DD-r²SCAN run on α-alumina (space group R-3c), germanium dopant on an aluminum site adjacent to a chlorine dopant on an oxygen site, global-minimum configuration found for each charge state (remark: not checked against measurements) finished: relaxation volume (charge 0) = 21.7 Å³, slope of the formation energy with tensile biaxial strain in the (001) plane (charge 0) = -682 meV/%, slope of the formation energy with tensile strain under uniaxial stress along [100] (charge 0, minimum over orientations) = -273 meV/%, slope of the formation energy with tensile strain under uniaxial stress along [100] (charge 0, maximum over orientations) = -203 meV/%
r2SCAN run on gadolinium-doped Hf₀.₂₅Zr₀.₇₅O₂ in the polar Pca2_1 phase, Gd on 6.25% of cation sites with compensating V_O on 1.56% of O sites, zero stress, single Zr₂₃Hf₇Gd₂O₆₃ SQS, lowest-energy unconstrained switching path found, 32 f.u. reversed (remark: not checked against measurements) finished: switching barrier = 32.4 meV per formula unit
r2SCAN run on ferroelectric orthorhombic hafnium oxide, silicon dopant on a hafnium site adjacent to a nitrogen dopant on an oxygen site, q = -1, 4-coordinate O site, point group C1 (remark: the structure may be metastable in r2SCAN) finished: mean distance from Si to 3 O neighbours (for the defect's Si) = 1.686 Å, bond length N-Si (at the defect) = 1.760 Å, net spin moment = 0 μB
PBE0-D3(BJ) on r²SCAN+rVV10 geometries run on Na₂Si₂O₅ in non-crystalline form, reaction Na-O + H2 → Na-H + H-O of one molecule with one Na-O bond, at one 2.41 Å bond picked for a low transition state, with the attacked Na bonded to 4 O, and the leaving O to 1 Si and 4 Na at angles of 76°, 89°, 112° and 137° to the bond (remark: not checked against measurements; a learned potential made the glass; the search is unsure in glasses with a metal) finished: energy of the molecule beside the bond before it reacts (relative to the free gas and the empty glass) = 0.09 eV
r2SCAN run on diffusion of the interstitial B along the (110) twin boundary in MnP-type NiSi (remark: not checked against measurements; the defect's lowest form includes an antisite, and might come apart; some host atoms leave their sites in the lowest form) finished: segregation energy from the same defect in bulk NiSi (negative if bound) = -0.56 eV
r²SCAN+rVV10 run on LiF(100), ligand transfer F* + SiCl4 → Cl* + SiFCl3, which hands Cl to a top Li atom (originally bonded to 5 F), 1.18 nm^2 surface supercell (remark: the saddle covers only a later part of the step) finished: Cl-Li distance at the transition state (a bond that the reaction forms) = 2.44 Å, Si-F distance at the transition state (a bond that the reaction forms) = 1.63 Å, Si-Cl distance at the transition state (a bond that the reaction breaks) = 2.33 Å, F-Li distance at the transition state (a bond that the reaction breaks) = 3.78 Å, lower bound on the transition state's imaginary frequency = 49 cm-1
r²SCAN+rVV10 run on clean (110) surface of GaSb, reaction Zn(CH3)2(g) → ZnCH3* + CH3* (dissociative adsorption; ZnCH3 goes to the Sb atom and CH3 to the Ga atom) at two bonded surface atoms (bare Ga and bare Sb), periodic surface cell, 1.58 nm² finished: length of the new Zn-Sb bond in the product = 2.53 Å, length of the new C-Ga bond in the product = 1.97 Å
harmonic transition-state theory on rev-vdW-DF2 run on O₂* → 2 O* on Me-amd-precovered Ru(0001) (3.1 Me-amd nm⁻²), 1.59 nm² cell, Me-amd: N,N'-dimethylacetamidinate (remark: this method missed its lab check on clean surfaces' barriers) finished: log10 of the forward rate constant in s⁻¹ (200 °C) = 12.6, log10 of the forward rate constant in s⁻¹ (300 °C) = 12.7, log10 of the forward rate constant in s⁻¹ (400 °C) = 12.8, log10 of the backward rate constant in s⁻¹ (300 °C, per site at unit coverages) = -17.2
r2SCAN run on amorphous In-Ga-Zn oxide (In:Ga:Zn = 1:2:1), O atom (bonded to 2 In and 2 Zn; 3.79 Å from the defect) at an O vacancy holding one H (charge -1; as H on metal; the missing O was bonded to 1 In, 1 Ga and 1 Zn; nearest metals Ga at 1.8 Å, Zn at 2.1 Å, In at 2.6 Å, Zn at 3.0 Å and Ga at 3.2 Å) (remark: such values missed their lab check; a learned potential made the glass; it may ionize in a larger cell; metals trap two of the electrons, and in HSE06 such forms are almost never as stable as charge +1) finished: quadrupole coupling C_Q of ¹⁷O = 1.10 MHz, field-gradient asymmetry η = 0.54
r²SCAN+rVV10 on rescaled rev-vdW-DF2 geometries run on Co/Si-terminated CoSi₂(110) with one Si atom 3.8 Å below the surface replaced by Sc (remark: the same calculation in rev-vdW-DF2 missed its lab check on pure metals) finished: substitution energy (Sc taken from solid Sc, Si returned to solid Si) = 0.52 eV
rev-vdW-DF2//r²SCAN+rVV10 run on β-Si₃N₄(10-10) after exchange of 3.0 N/nm² for Br at a Br:N ratio of 3:1, starting from the bare surface, reaction N(surface) + 3/2 Br2(g) → 3 Br(surface) + 1/2 N2(g), 1.32 nm^2 surface supercell (remark: not checked against measurements; a rebuilt layer, which a real surface needn't reach; this coverage is unstable against its neighbours, or a lower structure was missed) finished: mean reaction energy (from zero up to this coverage) = -4.09 eV
optB86b-vdW on r²SCAN geometries run on Ti₂CN (space group I4₁/amd), palladium dopant on a carbon site, atomically ordered alloy (remark: not checked against measurements) finished: solution energy (against bulk Pd and diamond) = 4.62 eV